DFT results

| compound | symmetry | functional | calculated density [g/cm3] | decomposition energy (negative if stable) [meV per atom] | cohesion energy [eV atom⁻¹] | density of states at the Fermi energy [per eV per atom] |
|---|---|---|---|---|---|---|
| InLi2Te2 | P-3m1, #164 | r²SCAN | 4.85 | 141 | 2.79 | 0.36 |